Simulation summary

We ran r²SCAN+rVV10 on antipolar orthorhombic Pbca ZrO2 with a calcium cation fraction of 6.25% and a compensating oxygen-vacancy concentration of 3.12% of O sites (Zr30Ca2O62 SQS supercell, one configuration, matched to the polar phase's (001) plane at +2% biaxial strain, own lowest-energy orientation) and found that its Ca effective coordination number is 5.9, its mean Ca bond length is 2.330 Å, its Zr effective coordination number is 6.6, its mean Zr bond length is 2.150 Å, its O effective coordination number is 3.4 and its mean O bond length is 2.153 Å.